IrGe4 (P3121); PBEsol; DOS within ~0.4 eV of EF 0.248 states/eV per atom
ordered Ba0.8Sr0.2Au (P4/mmm, tetragonal), (110) face, film thickness 11.0 Å; r2SCAN+rVV10; computed energy gap 0.0 eV
HfCoGe2 (P4/nmm), W substituting for Hf, 1 in 8; PET-OMat-S (machine-learned potential); energy of substitution 2.3 eV
Ca2RhAl (R3m, rhombohedral), (11-20) face, film thickness 8.4 Å; r²SCAN (remark: doubtful); DOS within ~0.2 eV of EF 0.622 states/eV per atom
ordered Ba2InTe1.5Se2.5 (P1, triclinic); r²SCAN; formation enthalpy -1.5 eV atom⁻¹
SrPt2CuSi2 (P-3m1, trigonal); MACE-MPA-0 (machine-learned potential); softest optical mode frequency at q = 0 (negative if unstable) 59.53 cm^-1
ordered PtS0.5Se1.5 (P3m1, trigonal), substitutional Sb on the Pt site (next to 3 S and 3 Se), 1-in-8 replacement; r2SCAN+rVV10; lattice constant a 3.698 angstrom; c lattice constant 10.75 angstrom; doped-site bond distance d_avg, averaged over the 6 nearest neighbours 2.653 angstrom; volumetric strain based on volume per atom 2.784 %
CaSn2S5 (Pmmn), sheet, 3 layers; HSE06+D3(BJ); computed lowest direct band-gap energy E_dir 2.278 eV; directional harmonic mean hole mass ⟨1/mh*⟩⁻¹ 0.688 m₀